First-principles data

crystal; symmetry; method; result
Cs2Hg6S7; P42nm; r2SCAN+rVV10 shifted to the HSE06 gap; "static refractive index n(0) 2.53; electronic contribution to the dielectric constant 6.41; real part of the complex refractive index at 589 nm 2.80; optical birefringence (λ → ∞) 0.088; optical anisotropy Δn (589 nm) 0.002; threshold energy for direct absorption of 1 per micrometer 1.58 eV"
Ag6In5Mg; C2/m; r²SCAN; "electric field gradient Vzz at Mg -1.04 ×10²¹ V/m²; asymmetry parameter of the electric field gradient at Mg 0.36; magnitude of the Mg quadrupole coupling constant 5.01 MHz; highest zero-field quadrupole resonance frequency of the Mg nuclei 1.47 MHz"
AuBiPd2; P4/mmm; r²SCAN; "real dielectric function ε1(633 nm) -5.4; ε″(633 nm) 25"
Cl5CuPdTl; C2/c; r2SCAN+U+rVV10; magnetic moment per atom 0.00 μB/atom